Simulation summary

We ran r2SCAN meta-GGA on ordered InAl0.75Ga0.25O3 (P-1) and found that its frequency of the lowest Γ-point optical mode (negative values denote imaginary frequencies) is 98.12 cm^-1.
We ran WC on Tl2CsI3 (P-3m1) and found that its frequency of the lowest Γ-point optical mode (negative values denote imaginary frequencies) is 30.08 cm^-1.
When Zn2Hg2SeTe3 (P3m1) (-0.8% biaxial strain in the (10-10) plane) is calculated with Stillinger-Weber (force field), the frequency of the lowest Γ-point optical mode (negative values denote imaginary frequencies) is 31.19 cm^-1.
We ran DFT-LDA on LiIrTe2 (P-3m1) and found that its frequency of the lowest Γ-point optical mode (negative values denote imaginary frequencies) is 150.0 cm^-1.
We ran rVV10 on As2SSe2 (R-3m) and found that its frequency of the lowest Γ-point optical mode (negative values denote imaginary frequencies) is 35.05 cm^-1.
When wurtzite Si0.5Ge0.5 is calculated with r2SCAN meta-GGA, the frequency of the lowest Γ-point optical mode (negative values denote imaginary frequencies) is 77.42 cm^-1.
We ran HISS on HfTeH2 (R3m) and found that its frequency of the lowest Γ-point optical mode (negative values denote imaginary frequencies) is 144.8 cm^-1.
When SnTi2 (P6_3/mmc) (at 8 GPa) is calculated with HSE06 hybrid DFT, the frequency of the lowest Γ-point optical mode (negative values denote imaginary frequencies) is 98.52 cm^-1.
When K2PtS2 (Cmc21) (at 3 GPa) is calculated with r2SCAN meta-GGA, the frequency of the lowest Γ-point optical mode (negative values denote imaginary frequencies) is 23.88 cm^-1, the mean clamped-ion dielectric constant is 4.982 and the long-wavelength index of refraction (isotropic average) is 2.232.
When CdLiRbO2 (C2/m) is calculated with DFT (PBEsol), the frequency of the lowest Γ-point optical mode (negative values denote imaginary frequencies) is 49.03 cm^-1, the mean clamped-ion dielectric constant is 3.938 and the long-wavelength index of refraction (isotropic average) is 1.984.
When TiSi3C4 (R3m) is calculated with PET-OMat-S (machine-learned potential), the frequency of the lowest Γ-point optical mode (negative values denote imaginary frequencies) is 108.8 cm^-1.
When Sc2S2Te (Immm) is calculated with PET-OMAD-S (machine-learned potential), the frequency of the lowest Γ-point optical mode (negative values denote imaginary frequencies) is 48.11 cm^-1.